r2SCAN+rVV10 predicts that an isolated slab with 8 metal-atom layers built from bulk P21/c ZrO2 in the (110) orientation (with 3 NH3 taken up on each face per 39 Å² cell) (remark: not checked against measurements) has a surface stress f_xx (x along the 5.29 Å cell edge, tensile > 0) of -0.47 N/m, an in-plane surface stress normal to the 5.29 Å lattice vector (positive = tensile) of 0.54 N/m and a magnitude of the shear component of the surface stress along the 5.29 Å axis of 0.18 N/m. LAK with a full core hole on r2SCAN geometries predicts that an O atom (neighbours Ga at 1.86 Å (which has 4 O), Zn at 1.96 Å (4 O), In at 2.08 Å (6 O)) in amorphous In-Ga-Zn oxide (In:Ga:Zn = 1:1:2) (defect-free, quenched sample 4, rearranged to a lower form, 1 eV broadening, energy scale calibrated to ZnO's measured peak) (remark: not checked against measurements; a learned potential made the glass) has an absorption cross-section at the only O K-edge peak of 0.96 Mb. rev-vdW-DF2 predicts that the reaction SiC* → C* + Si* on Si-terminated PtSi(011) (axes b < a < c) (remark: this method missed its lab check) has an activation energy (E_a) relative to the adsorbed reactant state of 1.21 eV. r2SCAN predicts that a Zn atom (bonded to 4 O; 3.27 Å from the defect) at an O vacancy holding one H (charge +1; as H on metal; the missing O was bonded to 2 In and 1 Ga; nearest metals Ga at 1.9 Å, In at 2.4 Å, In at 2.9 Å, Zn at 3.3 Å and Zn at 4.0 Å) in amorphous InGaZnO4 of low density (4.75 g/cm³) (remark: such values missed their lab check; a learned potential made the glass) has a ⁶⁷Zn quadrupole coupling C_Q (eQV_zz/h) of 42.6 MHz and an asymmetry parameter of the nuclear quadrupole interaction of 0.41. RPBE on rescaled r2SCAN geometries predicts that a free-standing wire, 1.2 nm across and running along [110], of AlRu (#221) (36 atoms per repeat, as Al18Ru18, 300 K, current along the wire) (remark: not checked against measurements; functionals differ widely on its moments) has a G_ball of 5.88 G₀, a ballistic Landauer conductance per cross-sectional area G/A of 0.393 ×10¹⁵ S/m², a ratio of ballistic conductance per cross-sectional area to that of the bulk of 0.296, a relative conductivity σ/σ_bulk (constant-τ approximation, same τ for both) of 0.0981 and a percentage of ballistic conductance carried by majority-spin electrons of 51 %. ωB97M-V/SMD//B3LYP-D4 with no outer waters predicts that [Mg(H2O)6]²⁺ + F⁻ = [MgF(H2O)5]⁺ + H2O in aqueous solution (remark: this method missed its lab check; the method's mean absolute error on like measurements is 8.1 log units) has a common logarithm of the equilibrium binding constant at 25 °C of 14.0 and a standard-state reaction Gibbs free energy (25 °C) of -79.9 kJ mol⁻¹. r2SCAN+rVV10 predicts that the reaction Si-Si + HCl → Si-Cl + H-Si of one molecule with one Si-Si bond in non-crystalline SiC hydrogenated to 42 at.% H (cell formula Si40C44H60) (at one 2.49 Å bond picked for a low product, with the attacked Si bonded to 1 H, 2 C and 1 Si, and the leaving Si to 3 C and 1 Si at angles of 98°, 107° and 135° to the bond, before the molecule comes) (remark: the glass is a bond-switching model) has a Bader charge on the attacked Si atom of 2.13 e and a net Bader charge on the departing Si of 1.84 e. r2SCAN+rVV10 predicts that Mn single atom on freestanding graphene with a V_6 hole (one C6 ring removed) edged by 6 substitutional N atoms (remark: not checked against measurements; the atom falls into the opening, which then holds it; leaving the opening costs more) has a ΔE‡ for passage through the sheet, relative to the landing site of 0.00 eV.